DFT results

FeNaO2 in No. 122, element: Na, temperature: 800, vacancies: 2
functional: PET-OMat, by classical dynamics
log10 Na self-diffusivity (or upper limit) in MD simulations with a universal machine-learned force field at T = 800 K and 2% Na-site vacancy concentration: -6.03 cm²/s
log σ_ion (or upper bound) for Na from uMLIP MD at T = 800 K and 2% Na-site vacancy concentration: -1.16 S/cm
activation energy of sodium self-diffusion with 2% vacancies on the sodium sublattice from molecular dynamics with a universal machine-learning interatomic potential: 0.24 eV